Calculations on BaMgIn3 (space group I4mm) with PBEsol (remark: doubtful) yield an intraband plasma frequency ω_p (E ∥ c) of 2.941 eV.
With r²SCAN+D3(BJ)-ATM, we obtain for NaLiSrBr4 (space group Cm) a highest phonon frequency at q = 0 for the cell used in the calculation of 291.8 cm⁻¹.
Calculations on CdZn2SSe2 (space group Cm) (+2% uniaxial strain along [100]) with r2SCAN yield a lattice parameter a of 13.71 Å, a length of lattice vector b of 4.011 Å, a unit cell dimension c of 5.709 Å, a mass per unit volume of 5.071 g cm⁻³, an average distance from each atom to its closest neighbor of 2.425 Å and a minimum first-shell distance around Cd of 2.557 Å.
Calculations on InAl4N2P3 (space group R3m) with LDA yield a calculated band-gap energy of 0.0 eV.